{"formula": "β-germanium nitride", "case": "initial structure: P63", "xc": "WC", "calculated smallest direct gap [eV]": 1.886}
{"formula": "ordered LiTa0.5Nb0.5O3", "sg": "R3", "case": "under +1.2% shear between [0001] and [1-100]", "xc": "SevenNet-0 (machine-learned potential)", "elastic strain energy [meV atom⁻¹]": 0.089, "shear stress [GPa]": 0.206}